Computed values

Calculations on InGa₄AlAs₅N (P3) with PET-MAD-S 1.6 (machine-learned potential) yield a polycrystalline shear wave velocity of 2.837 km/s and a θD^el of 339.4 K. With HSE12s, we obtain for TaNb₂Mo₅ (1 0 0) (I4/mmm) (4.5 Å thick film) (remark: doubtful) a density of states N(E) averaged over approximately EF ± 0.2 eV of 1.086 states/eV per atom.